{"formula": "Ti", "sg": "P63/mmc", "case": "free-standing 1.78 nm thick (10-10) film, 14 atomic layers, both faces Ti-terminated and cut 0.85 Å above the next layer", "xc": "PBEsol on rescaled r²SCAN geometries", "remark": "this method missed its lab check on elements' work functions", "workfunction ϕ [eV]": 3.96}
{"formula": "adsorbate-free Si(100) with buckled Si-Si dimers in a p(2×2) arrangement", "case": "C atom (in C12H29N3Ta; bonded to 3 H and C; 1.6 Å above the adsorbate-free surface's top heavy atom; one of 2 alike) of reacted Ta(NtBu)(NEt2)3 (split into C12H29N3Ta (on Si) and C4H10N (on Si)), coverage 0.42 per nm²", "xc": "PBEsol ΔSCF on r²SCAN+rVV10 geometries", "remark": "its lab check passed, but had no case like this; other products may be lower", "EB(C 1s) (adsorbate-free surface E_vac = 0, calibrated to one experimental line) [eV]": 289.51}
{"formula": "orthorhombic titanium disilicide (TiSi2)", "sg": "Cmcm", "case": "point defect Mn_Si, the lowest of the inequivalent sites, rich limits set by the pure elements or spontaneous vacancies, ignoring other compounds", "xc": "PBEsol on r²SCAN geometries", "remark": "not checked against measurements", "Mn impurity formation energy in the Ti-rich limit, referenced to bulk Mn [eV]": -0.13, "Mn impurity formation energy in the Si-rich limit, referenced to bulk Mn [eV]": 0.87}
{"formula": "hydroxyl-covered α-Al2O3(0001) bearing 5.1 bridging and 5.1 terminal OH per nm²", "case": "C atom (in C6H8N, which has no bond to the surface; bonded to 2 C and N) of reacted aniline (turned into C6H8N (with H from the slab, with no bond to the surface)), coverage 0.73 per nm²", "xc": "PBEsol ΔSCF on r²SCAN+rVV10 geometries", "remark": "other products may be lower", "EB(C 1s) (adsorbate-free surface E_vac = 0, calibrated to one experimental line) [eV]": 292.23}